r2SCANh run on tetragonal Al₁₆SnSi₇Se₈ in I-4 finished: V/N = 24 Å³/atom
HSE06 run on orthorhombic SrY₂Se₄ in Pnma finished: V/N = 28 Å³/atom
r2SCAN run on CaAc2S4 in I-42d finished: V/N = 26 Å³/atom
r2SCAN run on hexagonal MnPdAs in P-62m finished: V/N = 16 Å³/atom
r2SCAN run on cubic YCu₃Ni₄O₁₂ in Im-3 finished: V/N = 9 Å³/atom
r2SCAN run on Mg4ZnS5 in I-4m2 finished: V/N = 22 Å³/atom
r2SCAN run on orthorhombic Li₄Sc₂O₅ in Cmmm finished: V/N = 10 Å³/atom
r2SCAN+rVV10 run on CaY5Bi6 in C2/m finished: V/N = 32 Å³/atom